Calculated properties

* cubic ScZrZn₂(110) slab [Fm3̄m], 9.3 Å film: HSE06 (remark: doubtful: it includes the strain energy of another functional's geometry) surface energy γ 1.61 J/m²
* tetragonal Rh₂PtIn(100) slab [I4/mmm], 8.0 Å film: PET-OMAD-S (machine-learned potential) surface energy γ 1.77 J/m²
* monoclinic VMoO₅(010) slab [Cm], 9.3 Å film: HSE06 (remark: doubtful: it includes the strain energy of another functional's geometry) surface energy γ 0.75 J/m²
* rhombohedral MgZrO₃(0001) slab [R3̄], 9.4 Å film: HISS (remark: doubtful: it includes the strain energy of another functional's geometry) surface energy γ 1.27 J/m²
* monoclinic Ba₂Au₆AgZn(010) slab [C2/m], 13.8 Å film: HSE12s (remark: doubtful: it includes the strain energy of another functional's geometry) surface energy γ 0.56 J/m²
* tetragonal LiGaO₂(110) slab [I4̄2d], 9.5 Å film: PBEsol surface energy γ 1.32 J/m²
* SnS [P4/nmm], (001) surface, 17.2 Å film: MACE-MPA-0 (machine-learned potential) surface energy γ -0.11 J/m²
* tetragonal LuPb₂(101) slab [I4/mmm], 10.9 Å film: r2SCAN+SOC surface energy γ 0.62 J/m²
* rhombohedral Cd₃Zn₂S₂Se₃(112̄0) slab [R3m], 4.1 Å film: optPBE-vdW (remark: doubtful: it includes the strain energy of another functional's geometry) surface energy γ 0.34 J/m²
* Mn4AlC2As [P-6m2], (11-20) surface, 7.3 Å film: HSE06 (remark: doubtful: it includes the strain energy of another functional's geometry) surface energy γ 1.41 J/m²
* tetragonal Fe₂Al(001) slab [I4₁/amd], 16.7 Å film: HSE06 (remark: doubtful: it includes the strain energy of another functional's geometry) surface energy γ 1.85 J/m²
* tetragonal MgHgTe₂(110) slab [I4̄2d], 11.4 Å film: r2SCAN+D3(BJ) surface energy γ 0.37 J/m²
* Sn4S5 [I4/m], (001) surface, 8.3 Å film: PBEsol surface energy γ 0.29 J/m²
* tetragonal InAs(001) slab [P4₂/mnm], 8.6 Å film: WC (remark: doubtful: it includes the strain energy of another functional's geometry) surface energy γ 0.49 J/m² [observed: InAs (F-43m): surface energy 0.43 J/m² (single crystal, (110) face, indentation)]
* Sr2CuO2ClI [I4mm], (100) surface, 7.9 Å film: PBEsol surface energy γ 0.70 J/m²
* rhombohedral Sc₂BiSe(112̄0) slab [R3m], 7.8 Å film: PET-OMAD-S (machine-learned potential) surface energy γ 0.93 J/m²
* orthorhombic Rh₃Zn₂Al(010) slab [Cmmm], 12.6 Å film: HSE06 (remark: doubtful: it includes the strain energy of another functional's geometry) surface energy γ 2.14 J/m²
* barite (BaSO₄), (100) facet, 4.4 Å film: vdW-DF3-opt1 (remark: doubtful: it includes the strain energy of another functional's geometry) surface energy γ 0.55 J/m²
* hexagonal LiBaP(112̄0) slab [P6̄m2], 8.7 Å film: PBEsol surface energy γ 0.74 J/m²
* CuSn2 [Pnma], (100) surface, 8.0 Å film: PBEsol surface energy γ 0.70 J/m²
* La3Pt2Si4 [C2/m], (110) surface, 7.8 Å film: r2SCAN+SOC surface energy γ 1.30 J/m²
* SrAg3Ga [I4mm], (100) surface, 7.0 Å film: MACE-MPA-0 (machine-learned potential) surface energy γ 0.63 J/m²
* NiCu4Al2 [Cm], (010) surface, 8.9 Å film: HSEsol (remark: doubtful: it includes the strain energy of another functional's geometry) surface energy γ 1.79 J/m²
* ScCuSnS3 [Cmc21], (110) surface, 7.2 Å film: r2SCAN surface energy γ 0.44 J/m²